Simulation summary

* FeCoNi₃ (space group R3m): LDA D(E) averaged from about 0.2 eV below to about 0.2 eV above EF 1.087 states/eV per atom, spin polarisation of the electronic states near the Fermi level -60.37 %, largest local magnetic moment (spin contribution) 2.326 Bohr magnetons
* V₅Co (space group Cmmm): PBEsol D(E) averaged from about 0.2 eV below to about 0.2 eV above EF 0.944 states/eV per atom, isotropic shear modulus μ (Hill approximation) 66.67 GPa, Young's modulus (Voigt–Reuss–Hill average) 181.4 GPa, isotropic Poisson ratio (VRH) 0.360, polycrystalline longitudinal elastic wave velocity vl 6.575 km/s, transverse elastic wave velocity in the polycrystal 3.075 km/s
* NbZnGa (space group P4/nmm), (001) surface, 13.6 Å film: r2SCAN D(E) averaged from about 0.2 eV below to about 0.2 eV above EF 0.462 states/eV per atom
* Ga2PAs, (0001) film, about 13 Å thick, with Al for the outermost Ga: rMGGAC (remark: doubtful: the run may have ended in a false, metastable or unconverged electronic or spin state) D(E) averaged from about 0.2 eV below to about 0.2 eV above EF 0.620 states/eV per atom
* Ti4CuAl3 (space group R3m): HSE03 D(E) averaged from about 0.2 eV below to about 0.2 eV above EF 0.584 states/eV per atom
* (101̄0) Sc₆Zr₂Ag surface (space group P6̄2m), film thickness 21.8 Å: BEEF-vdW D(E) averaged from about 0.2 eV below to about 0.2 eV above EF 1.417 states/eV per atom
* ScHfCo2 (space group P4/mmm): HSE06 D(E) averaged from about 0.2 eV below to about 0.2 eV above EF 0.309 states/eV per atom, spin polarisation of the electronic states near the Fermi level 53.56 %, largest local magnetic moment (spin contribution) 1.464 Bohr magnetons
* CuO (copper(II) oxide) (space group I4/m): r2SCAN D(E) averaged from about 0.2 eV below to about 0.2 eV above EF 0.551 states/eV per atom
* IrRhNi2Al4 (space group P4/mmm): PBEsol D(E) averaged from about 0.2 eV below to about 0.2 eV above EF 0.405 states/eV per atom, isotropic shear modulus μ (Hill approximation) 88.85 GPa, Young's modulus (Voigt–Reuss–Hill average) 232.0 GPa, C11 290.0 GPa, C12 140.9 GPa, C13 172.1 GPa
* Fe4ZnGa (space group C2/m), (110) surface, 10.5 Å film: r2SCAN D(E) averaged from about 0.2 eV below to about 0.2 eV above EF 0.445 states/eV per atom, spin polarisation of the electronic states near the Fermi level -22.33 %
* HfZrBiSb, (112̄0) slab, thickness: approx. 10 Å: LDA D(E) averaged from about 0.2 eV below to about 0.2 eV above EF 0.696 states/eV per atom
* GaSb (gallium antimonide) (space group I4̄m2), (100) surface plane, film thickness 10.9 Å: HSEsol D(E) averaged from about 0.2 eV below to about 0.2 eV above EF 0.280 states/eV per atom
* Ca2Pd2Ga (space group C2/c), (010) surface, 8.5 Å film: r2SCAN D(E) averaged from about 0.2 eV below to about 0.2 eV above EF 0.505 states/eV per atom
* Sc5PS4 (space group Immm), (001) surface, 9.1 Å film: PBEsol D(E) averaged from about 0.2 eV below to about 0.2 eV above EF 0.646 states/eV per atom
* (100) NbWMo₄ surface (space group Cmm2), film thickness 6.3 Å: HSE06 D(E) averaged from about 0.2 eV below to about 0.2 eV above EF 0.635 states/eV per atom
* (001) TaW₅Mo₆ surface (space group Immm), film thickness 6.7 Å: r²SCAN+SOC D(E) averaged from about 0.2 eV below to about 0.2 eV above EF 0.802 states/eV per atom